r²SCAN+U+rVV10 run on triclinic C5H18N2O21Se6V3 (P1) finished: saturation magnetic polarisation J_s = 0.060 T